Computed values

crystal  system  theory  remark  nearest surface Ru distance from adsorbate Al [angstrom]  shortest Al(adsorbate)–Al(surface) bond length [angstrom]  nearest surface Al distance from adsorbate C [angstrom]  longest Al–C bond in the adsorbed species [angstrom]  longest C–H bond in the adsorbed species [angstrom]
Al(CH3)2 adsorbed on Al-terminated RuAl(100) precovered with 1.9 chd per nm²  1.61 nm² cell, chd: 1,3-cyclohexadiene  rev-vdW-DF2  the program warned about an electronic state  2.53  2.61  2.37  2.10  1.11